amorphous InGaZnO_x (In/Ga/Zn molar ratio 2/1/1), Ga atom (with a share of the trapped electrons; neighbours O at 1.85, 1.87 and 1.96 Å; nearest metal In at 2.74 Å; 3.33 Å from the defect) at interstitial H (charge -1; as a hydroxyl; nearest metals In at 2.5 Å, In at 2.7 Å, Zn at 2.7 Å, In at 2.8 Å and Ga at 3.0 Å) | LAK on r²SCAN geometries (remark: such values missed their lab check; a learned potential made the glass; metals trap two of the electrons, and in HSE06 such forms are almost never as stable as charge +1; includes a lasting rearrangement of the glass; the sign means little, as η is near 1) | ⁷¹Ga quadrupolar coupling constant C_Q -17.2 MHz | asymmetry parameter of the nuclear quadrupole interaction 0.89
SiO<sub>2</sub> glass, reaction Si-O + HCl → Si-Cl + H-O of one molecule with one Si-O bond, in the cleavage product of an individual 1.62 Å Si–O bond chosen for a low-lying transition state, target Si bearing 4 O, departing O shared by 2 Si, bridging angle 128° | r²SCAN+rVV10 (remark: a learned potential made the glass) | distance between the attacked Si and the leaving O 2.75 angstrom | interatomic distance from the attacked Si center to the Cl of the reacting molecule 2.04 angstrom | r(Cl_mol···H_transferred) 2.79 angstrom | distance d(O–H) between the leaving and transferred atoms 0.97 angstrom